[r²SCAN+rVV10] a-HfO2 (6.7 OH/nm²), reaction O-H* + Y(MeCp)3 → O-Y(MeCp)2* + MeCpH (Y(MeCp)3 = tris(methylcyclopentadienyl)yttrium) at a full inhibitor layer of (dimethylamino)trimethylsilane (bound by SiMe3(NMe2) + H* → SiC3H9* + C2H7N; 2.5 per nm²), A = 1.19 nm² per cell (remark: not checked against measurements; a surface atom is drawn up, over an unknown barrier; an unconfirmed saddle; one patch of a glass that a learned potential made): transition-state level, with the zero of energy at the separated reactants = 1.69 eV, activation energy E_a referenced to the adsorbed state = 2.59 eV, change in transition-state energy on inhibition, inhibited minus uninhibited, most favourable site on each surface = 2.67 eV